## OH-terminated amorphous SiO2 (4.1 OH nm⁻²), reaction O-H* + Ti(NMe2)4 → O-Ti(NMe2)3* + HNMe2 (Ti(NMe2)4 = tetrakis(dimethylamido)titanium) at a full inhibitor layer of bis(dimethylamino)dimethylsilane (bound by SiMe2(NMe2)2 + H* → SiC4H12N* + C2H7N; 2.1 per nm²), less one molecule per cell,, simulation cell cross-section 1.45 nm²
r²SCAN+rVV10 results
remark: one patch of a glass that a learned potential made; the reference layer relaxed to a lower form; the slab has a lower form
Bader charge of the reacting O atom at the transition state: -1.54 e
Bader charge of the reacting H atom at the transition state: 0.58 e
Bader charge of the reacting Ti atom at the transition state: 2.05 e
Bader charge of the reacting N atom at the transition state: -1.22 e

## Al3Sc (Pm-3m), free-standing 1.18 nm thick (111) film, 5 atomic layers, with 3.5 H atoms/nm² adsorbed in an ordered layer on the top face
PBEsol on rescaled r²SCAN geometries results
remark: not checked against measurements
adsorption energy per H atom (against ½ H2, negative if bound, without zero-point energy): -0.48 eV

## β-trisilicon tetranitride (P63/m, no. 176), O–O defect pair (ON–ON), charge 0, C1 symmetry, atom: the defect's O with the longer distance to its nearest Si, with 2 Si as neighbours
r2SCAN meta-GGA results
remark: the structure may be metastable in r2SCAN
single-atom (Einstein) wavenumber (stiffest axis, with all other atoms held): 924 cm-1
single-atom (Einstein) wavenumber (middle axis, with all other atoms held): 500 cm-1
single-atom (Einstein) wavenumber (softest axis, with all other atoms held): 308 cm-1

## hydroxylated α-Al2O3(0001), with 15.3 bridging OH per nm², band of the bend of OH bonded to two Al (the 3rd highest in wavenumber of 4 such; 2 modes per cell) at the reacting site after the step O-H* + Hf(MeCp)2Me(OMe) → O-Hf(MeCp)2(OMe)* + CH4, 1.4 nm² cell
r²SCAN+rVV10 results
remark: the product may have lower forms; less sure, as it couples to atoms that were held
share of the named motion in the band: 54 %

## pristine Pt(111), reaction HfCp2Cl2 → Hf(C5H5)Cl2* + C5H5* (HfCp2Cl2 = dichlorobis(cyclopentadienyl)hafnium), simulation cell cross-section 1.07 nm²
optB88-vdW//r²SCAN+rVV10 results
remark: r2SCAN+rVV10 missed its lab check on barriers; a lower, reacted state exists; its electronic state is in doubt; the saddle covers only part of the step; the saddle may be that of another motion
activation barrier (from the adsorbed state): 0.41 eV

## reaction star-C4* → CCC* + C* on Ni-terminated δ-Ni2Si(100) (axes b < a < c), star-C4: three bare carbon atoms around a fourth
r²SCAN+rVV10//rev-vdW-DF2 results
remark: not checked against measurements; the surface itself rearranges
reaction energy (each species adsorbed separately): -0.28 eV

## gaseous Hf(OMe)4(py), py: pyridine
PBE0-D3(BJ) results
dipole moment: 4.01 D
HOMO energy: -7.01 eV
theoretical HOMO-LUMO gap: 5.51 eV
zero-point energy: 672.1 kJ/mol
standard entropy at 298 K: 648 J/(mol K)
harmonic wavenumber of the strongest infrared band: 1219 cm-1

## clean molybdenum (110) surface, ordered monolayer of the phosphonic acid C18H39O3P (R-PO(OH)2 → RPO3* + H2, R = octadecyl)
BEEF-vdW on rev-vdW-DF2 geometries results
remark: this kind of calculation missed its lab check
packing density with the lowest energy per molecule (out of 3.58, 4.09 and 4.77): 3.58 molecules/nm²

## gas-phase reaction Ir(C5Me5)(CO)2 + H2 → IrH(CO)2 + C5Me5H
transition-state theory on ωB97M(2)//PBE0-D3(BJ) results
remark: not checked against measurements; the saddle lies below the separated products; oxidative addition wasn't searched
log10 of the rate per molecule in s⁻¹ under 100 Pa of the co-reactant (200 °C): -16.9
log10 of the rate per molecule in s⁻¹ under 100 Pa of the co-reactant (300 °C): -12.1
log10 of the rate per molecule in s⁻¹ under 100 Pa of the co-reactant (400 °C): -9.3

## free-standing Hf0.5Zr0.5O2 slab (parent phase: polar orthorhombic Pca21, orientation: (011), cation layers: 8), 1×2 slab, polar along c, layer-by-layer Hf/Zr ordering, each 75 Å² cell carrying 1 added F⁻ on its positive face and 1 F in place of O on its negative face
one-shot HSE06 on r²SCAN+rVV10 orbitals and geometries results
remark: not checked against measurements; the k-mesh can miss a band edge
electron affinity (from the bulk band edge, polarization's positive face): 2.24 eV
electron affinity (from the bulk band edge, polarization's negative face): 2.45 eV

## the reaction RhCl(PF3)2* + AlH2* → Rh(PF3)2* + AlH2Cl* on Al/Rh-terminated RhAl(110)
rev-vdW-DF2 results
remark: this method puts whole depositions too far uphill
reaction energy (each species adsorbed separately): -1.43 eV

## Ca-doped tetragonal (P42/nmc) ZrO2 with Ca on 3.12% of cation sites and compensating vacancies on 1.56% of O sites, -2% biaxial strain relative to the polar phase's (111) plane, lowest-energy orientation for this phase, one Zr31CaO63 SQS cell
r²SCAN+rVV10 results
remark: not checked against measurements
mean optical permittivity: 5.03

## Ga(CH3)3 + Si2H6 → Ga(SiH3)(CH3)2 + SiH3CH3 (silylation, gas phase)
transition-state theory with Eckart tunneling on r²SCAN-D4//ωB97X-D3(BJ) results
remark: not checked against measurements
log10 of the rate constant in cm³ molecule⁻¹ s⁻¹ (100 °C, high-pressure limit): -32.2
log10 of the rate constant in cm³ molecule⁻¹ s⁻¹ (200 °C, high-pressure limit): -28.5
log10 of the rate constant in cm³ molecule⁻¹ s⁻¹ (300 °C, high-pressure limit): -26.1
log10 of the rate constant in cm³ molecule⁻¹ s⁻¹ (400 °C, high-pressure limit): -24.3

## wurtzite AlN doped with 41.7% Sc on the cation sites, (0001) epitaxial film, -1% biaxial strain, alloy modeled by one Al28Sc20N48 SQS
DFT-LDA results
remark: the same calculation in HSE06 missed its lab check
theoretical band gap (counting any defect levels): 3.19 eV

## amorphous In-Ga-Zn-O (In:Ga:Zn = 1:1:4), O atom (bonded to 1 Ga and 3 Zn; 3.62 Å from the defect) at interstitial H (charge +1; as a hydroxyl; nearest metals Zn at 2.3 Å, Zn at 2.4 Å, Zn at 2.4 Å, In at 2.5 Å and Zn at 2.6 Å)
HSE06 on r²SCAN geometries results
remark: such values missed their lab check; a learned potential made the glass; includes a lasting rearrangement of the glass
quadrupole coupling C_Q of ¹⁷O: -1.71 MHz

## Al(N(CH3)2)(C2H5)(ad) dissociation to Al(N(CH3)2)(ad) + C2H5(ad) over Al3Ti(110) with Al termination
r²SCAN+rVV10//rev-vdW-DF2 results
remark: this method puts whole depositions too far uphill
reaction energy (each species adsorbed separately): 1.02 eV